At the rev-vdW-DF2//r²SCAN+rVV10 level, Mo(CO)6 adsorbed on a full inhibitor layer of methanethiol (bound by MeSH → CH3S* + ½ H2; 6.2 per nm²), less one molecule per cell, on bare TiN(100) (1.78 nm² cell) (remark: not checked against measurements) shows a molecular adsorption energy, E(surface + molecule) − E(surface) − E(molecule) of -0.31 eV.
At the optB88-vdW//r²SCAN+rVV10 level, tetrakis(dimethylamido)hafnium adsorbed on a full inhibitor layer of (dimethylamino)trimethylsilane (bound by SiMe3(NMe2) + H* → SiC3H9* + C2H7N; 2.8 per nm²) on OH-covered wurtzite CoO(0001) (5.7 bridging OH/nm²) as a model for the native oxide on Co (supercell area of 1.40 nm²) (remark: not checked against measurements; this method nearly closes the oxide's gap) shows a molecular adsorption energy, E(surface + molecule) − E(surface) − E(molecule) of -0.79 eV.
According to optB88-vdW//r²SCAN+rVV10, the reaction [C2H3O2]* + HfCl4 → Cl* + [C2H3O2]HfCl3* at a full inhibitor layer of acetic acid (bound by AcOH + OH* → C2H3O2* + H2O; 4.5 per nm²), less one molecule per cell, on hydroxylated ZrO2(-111) in the monoclinic phase, with 4.5 bridging OH/nm² (supercell area of 1.33 nm²) (remark: not checked against measurements; in the adsorbed product the ligand only bridges to the surface) has a reaction energy from the separated reactants to the adsorbed products of -2.38 eV.
According to transition-state theory on optB88-vdW//r²SCAN+rVV10, the reaction MoCl5 → MoCl4* + Cl* at a full inhibitor layer of (dimethylamino)dimethyl(3,3,3-trifluoropropyl)silane (bound by SiMe2(C2H4CF3)(NMe2) → SiC6H13NF3* + CH3*; 1.3 per nm²), less one molecule per cell, on clean (110) surface of tungsten (1.48 nm² surface unit cell, gas-phase pressure of 10 Pa) (remark: not checked against measurements; a higher saddle may lie on the way; an unconfirmed saddle; other bonds change too; with estimated vibrations) has a log10 of the net rate per site in s⁻¹ at 250 °C, ignoring competing reactions of 4.1, a log10 of the net rate per site in s⁻¹ at 400 °C, ignoring competing reactions of 4.1 and a log10 of the net rate per site in s⁻¹ at 550 °C, ignoring competing reactions of 4.0.
At the HSE06-D3(BJ)//r²SCAN+rVV10 level, tetraisopropoxohafnium adsorbed on a full inhibitor layer of bis(dimethylamino)dimethylsilane (bound by SiMe2(NMe2)2 + H* → SiC4H12N* + C2H7N; 1.7 per nm²) on amorphous HfO2 surface bearing 6.7 OH groups per nm² (supercell area of 1.19 nm²) (remark: not checked against measurements; crowded by its periodic images; one patch of a glass that a learned potential made) shows a molecular adsorption energy, E(surface + molecule) − E(surface) − E(molecule) of -1.15 eV.
According to r²SCAN+rVV10, the reaction [C6H13S]* + MoO2Cl2 → Cl* + [C6H13S]MoO2Cl* at a full inhibitor layer of hexanethiol (bound by HexSH → C6H13S* + ½ H2; 5.9 per nm²), less one molecule per cell, on clean (110) surface of molybdenum (supercell area of 1.54 nm²) (remark: the reference layer relaxed to a lower form) has a reacting Mo-S distance at the transition state of 3.36 Å, a d_short(Mo-Cl) of the reacting pairs at the TS of 2.48 Å and a longer of the two Mo-Cl distances involved in the reaction at the transition state of 3.07 Å.
According to transition-state theory on rev-vdW-DF2//r²SCAN+rVV10, bis(ethylcyclopentadienyl)ruthenium adsorbed on a full inhibitor layer of (dimethylamino)trimethylsilane (bound by SiMe3(NMe2) → SiMe3(NMe2)*; 0.9 per nm²) on amorphous Al2O3 with 7.2 F per nm² (1.11 nm² cell) (remark: not checked against measurements; crowded by its periodic images; one patch of a glass that a learned potential made; the slab has a lower form; with estimated vibrations) has an Arrhenius activation energy of molecular desorption at 250 °C of 0.87 eV, a log10 of the first-order rate constant for molecular desorption in s⁻¹ at 150 °C of 7.8, a log10 of the first-order rate constant for molecular desorption in s⁻¹ at 250 °C of 9.8 and a log10 of the first-order rate constant for molecular desorption in s⁻¹ at 350 °C of 11.2.
At the optB88-vdW//r²SCAN+rVV10 level, triisobutylaluminium adsorbed on a full inhibitor layer of aniline (bound by aniline → C6H6N* + ½ H2; 1.9 per nm²), less one molecule per cell, on bare Ru(0001) (1.57 nm² cell) (remark: not checked against measurements) shows a molecular adsorption energy, E(surface + molecule) − E(surface) − E(molecule) of -2.07 eV.
According to optB88-vdW//r²SCAN+rVV10, the reaction C8H18O3P* + H2 → OctPO3H2 + H* at a full inhibitor layer of octylphosphonic acid (bound by OctPO3H2 + OH* → PC8H18O3* + H2O; 4.1 per nm²) on amorphous SiO2 with 4.1 OH per nm² (1.45 nm² cell) (remark: r2SCAN+rVV10 missed its lab check on layers' densities and losses; one patch of a glass that a learned potential made; the reference surface relaxed to a lower form; the slab has a lower form) has an energy barrier with respect to the adsorbed state of 1.57 eV, an ETS − E(separated reactants) of 1.48 eV, a reaction energy from the separated reactants to the adsorbed products of 0.77 eV, a ΔEr for non-interacting reactants going to non-interacting products of 2.46 eV and an energy of desorption of the volatile product of 1.69 eV.
At the transition-state theory on optB88-vdW//r²SCAN+rVV10 level, H2 adsorbed on non-crystalline Ta2O5 with 4.7 OH nm⁻², on which O-H* + MoOF4 → O-MoOF3* + HF has taken place (supercell area of 1.27 nm²) (remark: not checked against measurements; one patch of a glass that a learned potential made; the precursor's own reaction is doubtful; the slab has a lower form) shows an Arrhenius activation energy of molecular desorption at 250 °C of 0.01 eV, a log10 of the first-order rate constant for molecular desorption in s⁻¹ at 150 °C of 12.0, a log10 of the first-order rate constant for molecular desorption in s⁻¹ at 250 °C of 12.1, a log10 of the first-order rate constant for molecular desorption in s⁻¹ at 350 °C of 12.1 and a log10 of the first-order rate constant for molecular desorption in s⁻¹ at 450 °C of 12.0.
At the transition-state theory on optB88-vdW//r²SCAN+rVV10 level, H2 adsorbed on β-Si3N4(0001) with 6.0 OH and 6.0 NH per nm², carrying the product of O-H* + Mo(NtBu)2(NMe2)2 → O-Mo(NtBu)2(NMe2)* + HNMe2 (1.50 nm² surface unit cell, gas-phase pressure of 10 Pa) (remark: not checked against measurements; the precursor's own reaction is doubtful; the slab has a lower form) shows a log10(θ) at adsorption-desorption equilibrium for the intact molecule, 250 °C, reactions ignored of -7.5.
At the transition-state theory on HSE06-D3(BJ)//r²SCAN+rVV10 level, the reaction Ru(EtCp)2 → C14H17Ru* + H* (by C-H scission, and then H2O leaves to the gas; Ru(EtCp)2 = bis(ethylcyclopentadienyl)ruthenium) at a full inhibitor layer of 3-hexyne (bound by hexyne + H* → C6H11*; 2.7 per nm²), less one molecule per cell, on amorphous MoO3 with 4.1 OH per nm² (a model of molybdenum's native oxide) (1.46 nm² cell, gas at 10 Pa) (remark: not checked against measurements; one patch of a glass that a learned potential made; with estimated vibrations) shows an Ea,des of the gaseous product at 250 °C (Arrhenius) of 0.64 eV and a log10 of the first-order rate constant for desorption of the gaseous product in s⁻¹ at 250 °C of 6.4.
At the transition-state theory on rev-vdW-DF2//r²SCAN+rVV10 (no better than guessing on published processes) level, the initial uptake of bis(cyclopentadienyl)dimethylhafnium with no inhibitor on bare Cu(111) versus amorphous HfO2 with 6.7 OH per nm² (precursor at 10 Pa) (remark: this method missed its lab check on sticking probabilities; first steps on ideal surfaces, not a film's selectivity; one patch of a glass that a learned potential made; the limits are for a further step that takes 1 s or no time; this approach missed its lab check on selectivity; uptake on Cu(111) may be too high) shows a lower bound on log10 of the ratio of uptake rates, Cu(111) to HfO2, at 150 °C of -6.7, a lower bound on log10 of the ratio of uptake rates, Cu(111) to HfO2, at 250 °C of -5.1, a lower bound on log10 of the ratio of uptake rates, Cu(111) to HfO2, at 350 °C of -3.9, an upper bound of log_10(r_Cu(111)/r_HfO2), r = uptake rate, at 150 °C of -3.0, an upper bound of log_10(r_Cu(111)/r_HfO2), r = uptake rate, at 250 °C of -2.3 and an upper bound of log_10(r_Cu(111)/r_HfO2), r = uptake rate, at 350 °C of -1.8.
According to transition-state theory on r²SCAN+rVV10 (no better than guessing on published processes), the initial uptake of tetrakis(dimethylamido)hafnium with no inhibitor on bare W(110) versus β-Si3N4(0001) with 6.0 Si-H and 6.0 NH per nm² (precursor partial pressure 10 Pa) (remark: this method missed its lab check on sticking probabilities; first steps on ideal surfaces, not a film's selectivity; this approach missed its lab check on selectivity; uptake on W(110) may be too high) has an uptake rate ratio, W(110) versus H-terminated Si3N4 (log10), at 150 °C of 14.8, an uptake rate ratio, W(110) versus H-terminated Si3N4 (log10), at 250 °C of 14.1 and an uptake rate ratio, W(110) versus H-terminated Si3N4 (log10), at 350 °C of 13.5.
According to ωB97M-V//r²SCAN+rVV10, the reaction Ru(tmm)(CO)3 → Ru(tmm)(CO)2* + CO (Ru(tmm)(CO)3 = tricarbonyl(trimethylenemethane)ruthenium) on Si(110) slab with one H adsorbed on each Si atom of the top layer (supercell area of 1.25 nm²) (remark: r2SCAN+rVV10 missed its lab check on barriers) has an energy barrier with respect to the adsorbed state of 1.70 eV and an ETS − E(separated reactants) of 1.26 eV.
According to transition-state theory on r²SCAN+rVV10, TiCl4 adsorbed on a full inhibitor layer of acetylacetone (enol) (bound by Hacac + OH* → C5H7O2* + H2O; 2.0 per nm²) on amorphous TiO2 surface bearing 4.1 OH groups per nm² (supercell area of 1.46 nm²) (remark: not checked against measurements; one patch of a glass that a learned potential made; with estimated vibrations) has an Arrhenius activation energy of molecular desorption at 250 °C of 1.18 eV, a log10 of the pre-exponential factor for molecular desorption in s⁻¹ at 250 °C of 17.6, a log10 of the first-order rate constant for molecular desorption in s⁻¹ at 150 °C of 3.5, a log10 of the first-order rate constant for molecular desorption in s⁻¹ at 250 °C of 6.2 and a log10 of the first-order rate constant for molecular desorption in s⁻¹ at 350 °C of 8.0.
At the transition-state theory on rev-vdW-DF2//r²SCAN+rVV10 level, the reaction [C2H3O2]* + HfI4 → I* + [C2H3O2]HfI3* at a full inhibitor layer of acetic acid (bound by AcOH → C2H3O2* + ½ H2; 6.7 per nm²) on bare Cu(111) (1.48 nm² cell, gas at 10 Pa) (remark: not checked against measurements; from a constrained structure, not a true saddle; the top may be a constrained point on the way into the layer; with estimated vibrations) shows a log10 k_fwd (k_fwd in s⁻¹, adsorbed reactant) at 250 °C of 9.4 and a decadic logarithm of the reaction probability per incident molecule at 250 °C of -5.8.